First-principles data

compound, symmetry, system, functional, remark, result
Ca2AuGa, No. 123, "neutral Ga vacancy, 32-atom supercell, elemental reference states", SCAN+rVV10, doubtful: it includes the strain energy of another functional's geometry, formation energy 1.10 eV
Co4Pd, P-3m1, "(10-11) surface, 8.8 Å film", PET-OMat-S (machine-learned potential), -, γ_surf 2.02 J/m^2
Ti2Ni(001), No. 139, film thickness 14.4 Å, r2SCAN+rVV10, -, N(E) within ~0.2 eV of E_F 0.914 states/eV per atom; spin polarization around the Fermi energy 19.60 %; highest spin moment of any atom 1.234 μB
BaSrPd2P2, No. 164, -, DFT (LDA), -, N(E) within ~0.4 eV of E_F 0.582 states/eV per atom